DFT results

PBEsol run on Al3P2As [P3m1], +1% uniaxial strain along [0001] finished: volume = 21.4 Å^3/atom
PBE run on Ni5Pd3Si8 [Cm, monoclinic], +1.5% uniaxial strain along [001] finished: volume = 13.4 Å^3/atom
PBE run on YScAlN3 [P3m1] finished: volume = 11.6 Å^3/atom
PBEsol run on ordered ZnS0.5Se0.5 [Ima2, orthorhombic] finished: volume = 20.8 Å^3/atom